DFT results

Task: estimate the r²SCAN result for ScAlO$_3$ perovskite.
Answer: elastic constant C$_{44}$ 127 GPa, elastic constant C$_{55}$ 120 GPa and elastic constant C$_{66}$ 168 GPa

Task: estimate the r2SCAN+U result for NaCr$_3$O$_8$ (space group C2/m).
Answer: elastic constant C$_{11}$ 79.3 GPa, elastic constant C$_{12}$ 37.5 GPa, elastic constant C$_{13}$ 16.3 GPa, elastic constant C$_{22}$ 172 GPa, elastic constant C$_{23}$ 32.0 GPa and elastic constant C$_{33}$ 50.0 GPa